compound, symmetry, case, theory, remark, result
AlMe2Cl adsorbed on a free monolayer of h-BN, -, "coverage 0.74 per nm², intact", rev-vdW-DF2//r2SCAN+rVV10, "not checked against measurements; counts from the monomer, though the vapour can be largely dimers", "E_slab+ads − E_slab − E_ads,free -0.52 eV"
amorphous SiO₂ with 4.1 OH/nm², -, "reaction [C4H7O2]* + Hf(NMe2)4 → NMe2* + [C4H7O2]Hf(NMe2)3 (Hf(NMe2)4 = tetrakis(dimethylamido)hafnium) at a full inhibitor layer of butanoic acid (bound by nPrCOOH + OH* → C4H7O2* + H2O; 3.4 per nm²), less one molecule per cell,, 1.45 nm² surface unit cell", rev-vdW-DF2//r2SCAN+rVV10, not checked against measurements; one patch of a glass that a learned potential made; the slab has a lower form, reaction energy from the separated reactants to the separated products -0.42 eV
free pair of neutral argon and strontium atoms, -, "lowest state identified, negative values mean the strontium end is negative", scalar-relativistic r2SCAN, -, dipole moment at R = 2 Å -1.46 D; dipole moment at R = 2.2 Å -2.17 D; dipole moment at R = 2.4 Å -2.62 D; dipole moment at R = 2.6 Å -2.79 D; dipole moment at R = 2.8 Å -2.73 D; dipole moment at R = 3 Å -2.51 D
an adlayer of CN on Al-terminated Al3Ti(110), -, 1.4 nm² cell, optB88-vdW//rev-vdW-DF2, not checked against measurements; the surface itself rearranges; lies above a mixture of thinner and denser layers in rev-vdW-DF2, "mean formation energy per adsorbate at 5.7 per nm², referenced to CH₄(g), NH₃(g) and H₂(g) 1.82 eV"
otherwise bare amorphous Al₂O₃ slab carrying 7.2 adsorbed HCl per nm², -, "reaction HCl(g) → HCl(surface, split or whole), surface unit cell of 1.11 nm²", (RPA+rSE)@PBEsol//r2SCAN+rVV10, "not checked against measurements; a rebuilt layer, which a real surface needn't reach; one patch of a glass that a learned potential made", mean ΔE_rxn from zero up to this coverage -1.18 eV
CH₃CH(CH₃)O on the (111) surface of nickel, -, -, rev-vdW-DF2, this method missed its lab check, "ΔEf (vs. CH₄(g), H₂O(g), H₂(g)) 1.27 eV"
wurtzite Al0.67Sc0.33N with Ca on 4.17% of the cation sites and O on 4.17% of the anion sites, -, "stress-free, one quasi-random Al30Sc16Ca2N46O2 cell", HSE06, -, "low-frequency dielectric constant for E ⊥ c, clamped cell 9.35; static dielectric constant along c at fixed strain 14.25"
single F-for-O substitution in an amorphous oxide with cation composition In:Ga:Zn = 1:3:2, -, "O site originally coordinated by three Ga at 1.85, 1.87 and 1.89 Å, Fermi level at the CBM, relative to ½F₂ and ½O₂", r²SCAN, a learned potential made the glass; not checked against measurements; one site in one model, "E_form, charge state +1 0.83 eV"
"aluminum–gallium co-doped tetragonal ZrO₂ (P42/nmc), on 3.12% and 3.12% of cation sites respectively, with 1.56% of O sites vacant as compensation", -, "cell and ions relaxed to zero stress, single Zr₃₀AlGaO₆₃ SQS cell", r2SCAN+rVV10, -, effective coordination number of oxygen 3.2; average bond length of O 2.122 Å
tetragonal moly disilicide (MoSi₂), "I4/mmm, no. 139", Re_{Mo}, r²SCAN, not checked against measurements, "ΔEf relative to the most stable Re site (Mo-rich limit set by E_f = 0 for a native defect) 0.00 eV; ΔEf relative to the most stable Re site (Si-rich limit set by E_f = 0 for a native defect) 0.00 eV; formation energy relative to the most stable Re site, at the midpoint of the chemical potential range 0.00 eV"
"Ru(0001), with a quarter layer of O in hcp hollows (2×2)", -, "C atom (bonded to H, 2 C and Hf; one of 5 alike) of intact adsorbed HfCp(NMe2)3, coverage 0.99 per nm²", r2SCAN+rVV10, -, interatomic distance between bonded C and H atoms 1.08 Å; minimum bond distance r_min(C–C) 1.41 Å; upper end of the C–C bond-length range 1.42 Å; interatomic distance between bonded C and Hf atoms 2.57 Å; height above the topmost non-hydrogen atom of the adsorbate-free surface 2.7 Å
wurtzite ZnO, P63mc, "Ta on Zn's site, charge +3, no free-carrier scattering, 1e20 defects/cm³, 300 K, relaxation-time approximation", PBEsol (partly with r2SCAN force constants) + T-matrix and Boltzmann transport, the same calculation in r2SCAN missed its lab check on dopants that give free carriers; the defect's scattering is probably a little low, ν at 50% cumulative κL 1.9 THz; phonon mean free path ℓ at which the normalised accumulated κ is 50% 45 nm